Formula, System, Theory, Remark, Transition level above valence band of amorphous In3GaZn2O8 (+2/+1) [eV]
Zn on Hf's site near the interface of amorphous HfO2 on amorphous In3GaZn2O8, "2.0 Å into the amorphous HfO2 from interface 1, at a site bonded to 8 O", TASK, one site in one model; a metastable level in HSE06; involves a charge at which the stack's own anions bond to each other; not converged with the cell's size; the same calculation in HSE06 missed its lab check, 0.29